Simulation summary

We ran r2SCAN+rVV10 on rhombohedral GeSb2Se4 [R3m, rhombohedral] and found that its Ge 4s PDOS per atom integrated over occupied states is 1.8, its germanium 4s band centre (filled states only, valence band top at zero) is -7.15 eV, its Ge 4p PDOS per atom integrated over occupied states is 2.0, its Sb 5s PDOS per atom integrated over occupied states is 1.9, its antimony 5s band centre (filled states only, valence band top at zero) is -9.05 eV and its Sb 5p PDOS per atom integrated over occupied states is 2.5.
We ran r²SCAN on La2Pt3In4 [Pnma] and found that its In 5s PDOS per atom integrated over occupied states is 1.1, its indium 5s band centre (filled states only, Fermi level at zero) is -5.94 eV, its In 5p PDOS per atom integrated over occupied states is 2.1 and its indium 5p band centre (filled states only, Fermi level at zero) is -3.11 eV.
When monoclinic CuLiNa3TeO6 [C2, monoclinic] is calculated with r2SCAN+U, the Cu 3d PDOS per atom integrated over occupied states is 9.2, the copper 3d band centre (filled states only, valence band top at zero) is -3.22 eV, the Te 5s PDOS per atom integrated over occupied states is 0.7, the tellurium 5s band centre (filled states only, valence band top at zero) is -9.31 eV, the Te 5p PDOS per atom integrated over occupied states is 1.3 and the tellurium 5p band centre (filled states only, valence band top at zero) is -5.35 eV.
When monoclinic HgBrF5 [C2/c, monoclinic] is calculated with r2SCAN+rVV10, the Hg 5d PDOS per atom integrated over occupied states is 9.9, the mercury 5d band centre (filled states only, valence band top at zero) is -4.58 eV, the Br 4p PDOS per atom integrated over occupied states is 3.3, the bromine 4p band centre (filled states only, valence band top at zero) is -4.13 eV, the F 2p PDOS per atom integrated over occupied states is 5.5 and the fluorine 2p band centre (filled states only, valence band top at zero) is -3.29 eV.
When tetragonal Au3Ag12Pd [P4/mmm, tetragonal] is calculated with r²SCAN, the Pd 4d PDOS per atom integrated over occupied states is 9.6, the palladium 4d band centre (filled states only, Fermi level at zero) is -2.21 eV, the Ag 4d PDOS per atom integrated over occupied states is 9.9, the silver 4d band centre (filled states only, Fermi level at zero) is -4.68 eV, the Au 5d PDOS per atom integrated over occupied states is 9.8 and the gold 5d band centre (filled states only, Fermi level at zero) is -4.35 eV.
We ran r2SCAN+rVV10 on triclinic C11H19NO6 [P-1, triclinic] and found that its C 2p PDOS per atom integrated over occupied states is 2.7, its carbon 2p band centre (filled states only, valence band top at zero) is -4.41 eV, its H 1s PDOS per atom integrated over occupied states is 0.6, its hydrogen 1s band centre (filled states only, valence band top at zero) is -5.00 eV, its O 2p PDOS per atom integrated over occupied states is 4.7 and its oxygen 2p band centre (filled states only, valence band top at zero) is -3.21 eV.
When TlAlMo2O8 [P-3m1] is calculated with r²SCAN, the Mo 4d PDOS per atom integrated over occupied states is 3.4, the molybdenum 4d band centre (filled states only, valence band top at zero) is -3.72 eV, the O 2p PDOS per atom integrated over occupied states is 4.8 and the oxygen 2p band centre (filled states only, valence band top at zero) is -2.07 eV.
We ran r²SCAN on monoclinic Ta6CrC3S6 [C2/m, monoclinic] and found that its Cr 3d PDOS per atom integrated over occupied states is 4.8, its chromium 3d band centre (filled states only, Fermi level at zero) is -2.97 eV, its Ta 5d PDOS per atom integrated over occupied states is 3.8, its C 2p PDOS per atom integrated over occupied states is 3.4, its carbon 2p band centre (filled states only, Fermi level at zero) is -5.25 eV and its S 3p PDOS per atom integrated over occupied states is 4.5.
When tetragonal CrMo4V4 [I4/mmm, tetragonal] is calculated with r²SCAN, the V 3d PDOS per atom integrated over occupied states is 3.9, the vanadium 3d band centre (filled states only, Fermi level at zero) is -1.61 eV, the Mo 4d PDOS per atom integrated over occupied states is 5.3, the molybdenum 4d band centre (filled states only, Fermi level at zero) is -2.46 eV, the Cr 3d PDOS per atom integrated over occupied states is 5.2 and the chromium 3d band centre (filled states only, Fermi level at zero) is -1.59 eV.
We ran r2SCAN+U+rVV10 on trigonal CoCd2Br6 [P-31m, trigonal] and found that its Cd 4d PDOS per atom integrated over occupied states is 10, its cadmium 4d band centre (filled states only, valence band top at zero) is -7.04 eV, its Co 3d PDOS per atom integrated over occupied states is 7.3, its cobalt 3d band centre (filled states only, valence band top at zero) is -3.20 eV, its Br 4p PDOS per atom integrated over occupied states is 5.6 and its bromine 4p band centre (filled states only, valence band top at zero) is -1.56 eV.
When trigonal NbBaSbO6 [P-31c, trigonal] is calculated with r²SCAN, the Ba 5p PDOS per atom integrated over occupied states is 5.9, the barium 5p band centre (filled states only, valence band top at zero) is -9.81 eV, the Nb 4d PDOS per atom integrated over occupied states is 2.5, the niobium 4d band centre (filled states only, valence band top at zero) is -3.16 eV, the Sb 5s PDOS per atom integrated over occupied states is 0.7 and the antimony 5s band centre (filled states only, valence band top at zero) is -7.08 eV.
When Sb2S6O21 [P-1] is calculated with r2SCAN+rVV10, the O 2p PDOS per atom integrated over occupied states is 4.8 and the oxygen 2p band centre (filled states only, valence band top at zero) is -3.25 eV.
We ran r²SCAN on hexagonal AlAg2Mg3Y3 [P-62m, hexagonal] and found that its Y 4d PDOS per atom integrated over occupied states is 2.2, its yttrium 4d band centre (filled states only, Fermi level at zero) is -1.56 eV, its Ag 4d PDOS per atom integrated over occupied states is 9.7, its silver 4d band centre (filled states only, Fermi level at zero) is -5.26 eV, its Al 3p PDOS per atom integrated over occupied states is 3.3 and its aluminum 3p band centre (filled states only, Fermi level at zero) is -2.02 eV.
When CsCr3O8 [Pnma] is calculated with r2SCAN+U, the Cs 5p PDOS per atom integrated over occupied states is 6.0, the cesium 5p band centre (filled states only, valence band top at zero) is -6.32 eV, the Cr 3d PDOS per atom integrated over occupied states is 3.9, the chromium 3d band centre (filled states only, valence band top at zero) is -3.87 eV, the O 2p PDOS per atom integrated over occupied states is 4.7 and the oxygen 2p band centre (filled states only, valence band top at zero) is -3.01 eV.
We ran r²SCAN on cubic SnTi3O [Pm-3m, cubic] and found that its O 2p PDOS per atom integrated over occupied states is 4.9 and its oxygen 2p band centre (filled states only, Fermi level at zero) is -7.57 eV.
When orthorhombic Ga2NbTi [Amm2, orthorhombic] is calculated with r²SCAN, the Ga 4p PDOS per atom integrated over occupied states is 2.4 and the gallium 4p band centre (filled states only, Fermi level at zero) is -2.92 eV.
We ran r2SCAN+rVV10 on orthorhombic Bi2Ni [Pnma, orthorhombic] and found that its Ni 3d PDOS per atom integrated over occupied states is 8.9, its nickel 3d band centre (filled states only, Fermi level at zero) is -1.96 eV, its Bi 6s PDOS per atom integrated over occupied states is 1.9, its bismuth 6s band centre (filled states only, Fermi level at zero) is -10.99 eV, its Bi 6p PDOS per atom integrated over occupied states is 3.2 and its bismuth 6p band centre (filled states only, Fermi level at zero) is -3.24 eV.
We ran r²SCAN on tetragonal Au4CuSi [P4/mmm, tetragonal] and found that its Cu 3d PDOS per atom integrated over occupied states is 9.8, its copper 3d band centre (filled states only, Fermi level at zero) is -2.47 eV, its Au 5d PDOS per atom integrated over occupied states is 9.7, its gold 5d band centre (filled states only, Fermi level at zero) is -4.88 eV, its Si 3p PDOS per atom integrated over occupied states is 3.1 and its silicon 3p band centre (filled states only, Fermi level at zero) is -4.82 eV.
When monoclinic Zn6PtPd3 [P2_1/m, monoclinic] is calculated with r²SCAN, the Pd 4d PDOS per atom integrated over occupied states is 9.6, the palladium 4d band centre (filled states only, Fermi level at zero) is -3.39 eV, the Pt 5d PDOS per atom integrated over occupied states is 9.3, the platinum 5d band centre (filled states only, Fermi level at zero) is -3.50 eV, the Zn 3d PDOS per atom integrated over occupied states is 10 and the zinc 3d band centre (filled states only, Fermi level at zero) is -7.64 eV.
We ran r2SCAN+U on trigonal Ni2MgTl3F9 [P-3m1, trigonal] and found that its F 2p PDOS per atom integrated over occupied states is 5.7 and its fluorine 2p band centre (filled states only, valence band top at zero) is -3.44 eV.
We ran r²SCAN on trigonal Cu2SrBaGe2 [P-3m1, trigonal] and found that its Ge 4p PDOS per atom integrated over occupied states is 3.8 and its germanium 4p band centre (filled states only, Fermi level at zero) is -1.69 eV.
When tetragonal Zn2Rh4MgSi [P4/mmm, tetragonal] is calculated with r²SCAN, the Rh 4d PDOS per atom integrated over occupied states is 8.7, the rhodium 4d band centre (filled states only, Fermi level at zero) is -2.43 eV, the Zn 3d PDOS per atom integrated over occupied states is 10, the zinc 3d band centre (filled states only, Fermi level at zero) is -7.03 eV, the Si 3p PDOS per atom integrated over occupied states is 2.8 and the silicon 3p band centre (filled states only, Fermi level at zero) is -4.53 eV.
When orthorhombic Nb3GaO9 [Pmc2_1, orthorhombic] is calculated with r²SCAN, the O 2p PDOS per atom integrated over occupied states is 4.8 and the oxygen 2p band centre (filled states only, valence band top at zero) is -2.23 eV.
When hexagonal SnNiSc [P-62m, hexagonal] is calculated with r²SCAN, the Sn 5p PDOS per atom integrated over occupied states is 3.1 and the tin 5p band centre (filled states only, Fermi level at zero) is -3.36 eV.
We ran r²SCAN on hexagonal Ga3Cu2Sr [P6/mmm, hexagonal] and found that its Cu 3d PDOS per atom integrated over occupied states is 9.7, its copper 3d band centre (filled states only, Fermi level at zero) is -3.38 eV, its Ga 4s PDOS per atom integrated over occupied states is 1.2, its gallium 4s band centre (filled states only, Fermi level at zero) is -6.62 eV, its Ga 4p PDOS per atom integrated over occupied states is 2.6 and its gallium 4p band centre (filled states only, Fermi level at zero) is -3.21 eV.
When hexagonal GaMgNd [P-62m, hexagonal] is calculated with r²SCAN, the Nd 5d PDOS per atom integrated over occupied states is 2.3, the neodymium 5d band centre (filled states only, Fermi level at zero) is -1.76 eV, the Ga 4s PDOS per atom integrated over occupied states is 1.3, the gallium 4s band centre (filled states only, Fermi level at zero) is -6.27 eV, the Ga 4p PDOS per atom integrated over occupied states is 2.9 and the gallium 4p band centre (filled states only, Fermi level at zero) is -1.70 eV.
When tetragonal RhFeNb6 [I4/mmm, tetragonal] is calculated with r²SCAN, the Nb 4d PDOS per atom integrated over occupied states is 4.2, the niobium 4d band centre (filled states only, Fermi level at zero) is -2.14 eV, the Fe 3d PDOS per atom integrated over occupied states is 6.7, the iron 3d band centre (filled states only, Fermi level at zero) is -2.41 eV, the Rh 4d PDOS per atom integrated over occupied states is 8.1 and the rhodium 4d band centre (filled states only, Fermi level at zero) is -3.48 eV.
We ran r2SCAN+rVV10 on monoclinic PaInTl2S4 [P2/m, monoclinic] and found that its Tl 6s PDOS per atom integrated over occupied states is 1.9, its thallium 6s band centre (filled states only, valence band top at zero) is -5.40 eV, its Tl 6p PDOS per atom integrated over occupied states is 0.9, its In 5s PDOS per atom integrated over occupied states is 1.8, its indium 5s band centre (filled states only, valence band top at zero) is -2.96 eV and its In 5p PDOS per atom integrated over occupied states is 1.1.
We ran r2SCAN+U on cubic Mn7SrO12 [Im-3, cubic] and found that its Mn 3d PDOS per atom integrated over occupied states is 4.9, its manganese 3d band centre (filled states only, Fermi level at zero) is -4.60 eV, its O 2p PDOS per atom integrated over occupied states is 5.1 and its oxygen 2p band centre (filled states only, Fermi level at zero) is -4.22 eV.
When tetragonal C2H12N6O8S2Zn [I-42d, tetragonal] is calculated with r2SCAN+rVV10, the Zn 3d PDOS per atom integrated over occupied states is 9.9, the zinc 3d band centre (filled states only, valence band top at zero) is -4.29 eV, the C 2p PDOS per atom integrated over occupied states is 1.8, the carbon 2p band centre (filled states only, valence band top at zero) is -5.88 eV, the O 2p PDOS per atom integrated over occupied states is 4.9 and the oxygen 2p band centre (filled states only, valence band top at zero) is -3.00 eV.
When CoNi2RhIr [P21/m] is calculated with r²SCAN, the Ir 5d PDOS per atom integrated over occupied states is 7.9 and the iridium 5d band centre (filled states only, Fermi level at zero) is -3.62 eV.
We ran r2SCAN+U+rVV10 on trigonal WNaKBr6 [P-31c, trigonal] and found that its K 3p PDOS per atom integrated over occupied states is 6.0, its potassium 3p band centre (filled states only, valence band top at zero) is -12.39 eV, its W 5d PDOS per atom integrated over occupied states is 4.3, its Br 4p PDOS per atom integrated over occupied states is 5.5 and its bromine 4p band centre (filled states only, valence band top at zero) is -1.90 eV.